When the Pd-Ti compound PdTi (space group P4/mmm) is calculated with SevenNet-0 (machine-learned potential), the Voigt–Reuss–Hill shear modulus is 18.15 GPa, the E<sub>Hill</sub> is 52.32 GPa, the elastic constant C<sub>11</sub> is 144.9 GPa, the elastic constant C<sub>12</sub> is 138.3 GPa, the elastic constant C<sub>13</sub> is 143.1 GPa and the elastic constant C<sub>33</sub> is 245.1 GPa.